{"compound": "pyrite-type palladium diselenide", "method": "GGA-PBEsol", "D(E) averaged from about 0.4 eV below to about 0.4 eV above EF [states/eV per atom]": 0.583}
{"compound": "Co3V4Sn4", "space_group": "P3m1", "method": "GGA-PBEsol", "remark": "doubtful", "D(E) averaged from about 0.4 eV below to about 0.4 eV above EF [states/eV per atom]": 1.078, "spin polarization ratio near the Fermi energy [%]": -19.68, "maximum site-projected spin moment [Bohr magnetons]": 1.179}